Computed values

* TlInPo2 [I4/mcm]: r2SCAN shifted to the HSE06 gap + spin-orbit coupling calculated onset above band gap 0.24 eV, onset of direct absorption at 10 per μm 0.99 eV, direct absorption at 589 nm 45 per μm, efficiency of an ideal solar cell 0.5 μm thick by direct absorption 4.3 %
* Ti₃MnRh₂Al₃ intermetallic [P6̄2m]: r2SCAN resistivity times mean free path along worst axis 27.1 ×10⁻¹⁶ Ω m²
* KNpO3 [Pnma]: r2SCAN+U formation energy -2.94 eV per atom
* Ba₂RhGa intermetallic [R3m]: r2SCAN+rVV10 mean Bader basin volume (Ba) 47.1 Å³, mean Bader basin volume (Rh) 29.6 Å³, mean Bader basin volume (Ga) 22.2 Å³